compound; space group; functional; result
YMnGa4; Cmcm, no. 63; r²SCAN; maximum sphere-projected spin moment 3.34 Bohr magnetons
Sc6CrRh5; Immm, no. 71; r²SCAN; maximum sphere-projected spin moment 3.53 Bohr magnetons
GdNiGe3; Cmmm; r²SCAN; maximum sphere-projected spin moment 7.10 Bohr magnetons
Ba2FeUS5; Cmc21, no. 36; r2SCAN+rVV10; "maximum sphere-projected spin moment 3.21 Bohr magnetons; min E(other magnetic orders) − min E(altermagnetic orders) -5.0 meV per magnetic atom"
Sc5Co4Ag; P4/mmm, no. 123; r²SCAN; maximum sphere-projected spin moment 1.26 Bohr magnetons
La2ZnVO6; P21/c, no. 14; r2SCAN+U; "maximum sphere-projected spin moment 0.77 Bohr magnetons; min E(other magnetic orders) − min E(altermagnetic orders) -0.9 meV per magnetic atom"
Sr2CuO2(CO3); I4/m, no. 87; r2SCAN+U; "maximum sphere-projected spin moment 0.58 Bohr magnetons; average spin splitting within 1 eV below the valence band maximum 0.013 eV; avg. spin splitting (CBM to CBM + 1 eV) 0.017 eV; min E(other magnetic orders) − min E(altermagnetic orders) -0.1 meV per magnetic atom"
MnPt5Se; P4/mmm, no. 123; r²SCAN; maximum sphere-projected spin moment 4.20 Bohr magnetons
NpH3CPO5; P-1, no. 2; r2SCAN+rVV10; maximum sphere-projected spin moment 0.77 Bohr magnetons
VCrGa; P3m1; r²SCAN; maximum sphere-projected spin moment 2.04 Bohr magnetons
Zn3V9O16; C2, no. 5; r2SCAN+U; maximum sphere-projected spin moment 1.78 Bohr magnetons
Fe(OH)Cl; P21/c, no. 14; r2SCAN+U+rVV10; "maximum sphere-projected spin moment 3.41 Bohr magnetons; min E(other magnetic orders) − min E(altermagnetic orders) -0.3 meV per magnetic atom"
NiCo3(PO4)4; Pm; r2SCAN+U; maximum sphere-projected spin moment 3.00 Bohr magnetons
RbCrP2Se5S2; C2, no. 5; r2SCAN+rVV10; maximum sphere-projected spin moment 2.78 Bohr magnetons
Ca2CoSbO6; P21/c, no. 14; r2SCAN+U; "maximum sphere-projected spin moment 3.03 Bohr magnetons; min E(other magnetic orders) − min E(altermagnetic orders) -6.9 meV per magnetic atom"
Hf3Ti4Sn2; C2/m; r²SCAN; maximum sphere-projected spin moment 0.73 Bohr magnetons